a near-interfacial Si DB (back bonds to 2 O and 1 Si) in the SiO2/Si0.75Ge0.25(110) structure with Si0.75Ge0.25 constrained in-plane to the Si lattice (1.4 Å into the amorphous SiO2 from interface 1, total charge 0, reaction: Si-H + HF → Si-F + H2) was studied in HISS (remark: one path at one site in one model; the products have a lower arrangement; not checked against measurements), where its final-state energy minus the summed energies of the separate neutral passivated site and gas-phase HF molecule equals -0.85 eV.